| crystal | symmetry | system | method | remark | result |
|---|---|---|---|---|---|
| hexagonal BeO(10$\bar{1}$0)/rhombohedral RbNdS$_{2}$(10$\bar{1}$4) heterostructure, lattice match 2 | - | - | r²SCAN+rVV10 with HSE06 band edges | 4f levels left out | E$_{v}$(BeO) - E$_{v}$(RbNdS$_{2}$) -2.39 eV; E$_{c}$(BeO) - E$_{c}$(RbNdS$_{2}$) 4.13 eV |
| P63/mmc Ti(0001) on P-31m BaSb2O6(10-11) | - | - | r²SCAN+rVV10 | this method failed a lab check: work of separation | interfacial work of separation 5.75 J m⁻² |
| CrB-type NiB(010) deposited on tetragonal GeO$_{2}$(100), lattice match 2 | - | - | r²SCAN+rVV10 | this method failed a lab check: work of separation | interfacial work of separation 0.782 J m⁻² |
| MgGd$_{3}$O | No. 221 | (221) facet | r2SCAN meta-GGA | - | surface energy σ 1.00 J m⁻² |
| trigonal La$_{2}$O$_{3}$(0001)/trigonal BaZnO$_{2}$(10$\bar{1}$0) heterostructure | - | - | r²SCAN+rVV10 with HSE06 band edges | - | E$_{v}$(La$_{2}$O$_{3}$) - E$_{v}$(BaZnO$_{2}$) -0.466 eV; E$_{c}$(La$_{2}$O$_{3}$) - E$_{c}$(BaZnO$_{2}$) 0.828 eV |
| cubic ScN(100)/rhombohedral MgCN$_{2}$(01$\bar{1}$2) heterostructure | - | - | r²SCAN+rVV10 with HSE06 band edges | - | E$_{v}$(ScN) - E$_{v}$(MgCN$_{2}$) 2.08 eV; E$_{c}$(ScN) - E$_{c}$(MgCN$_{2}$) -2.03 eV |
| body-centered tetragonal In(001) deposited on orthorhombic LaOS(111) | - | - | r²SCAN+rVV10 | - | shortest distance across the interface 2.27 Å; interfacial dipole 1.47 eV |
| Fm-3m NaCl(110) on Pnma CsPbBr3(010), fit 2 | - | - | r²SCAN+rVV10 | - | interfacial work of separation 0.419 J m⁻²; shortest distance across the interface 2.71 Å; interfacial dipole -0.580 eV |
| fcc Pt(111) deposited on tetragonal KInTe$_{2}$(110) | - | - | r²SCAN+rVV10 | this method failed a lab check: work of separation | interfacial work of separation 0.722 J m⁻² |
| hexagonal Ru(10$\bar{1}$0) contact on α-B$_{6}$O(10$\bar{1}$1), lattice match 2 | - | - | r²SCAN+rVV10 with HSE06 band edges | this method failed a lab check: a barrier's change between two metals on one substrate | φ$_{Bn}$ 1.12 eV; φ$_{Bp}$ 1.68 eV |
| Hf$_{2}$InBiO$_{8}$ | No. 3 | - | r2SCAN meta-GGA | - | density 8.84 g cm⁻³ |
| P63/mmc CuAlO2(10-10) on Pm-3m KMnF3(100) | - | - | r²SCAN+rVV10 | - | interfacial work of separation 1.04 J m⁻²; shortest distance across the interface 1.84 Å; interfacial dipole 1.98 eV |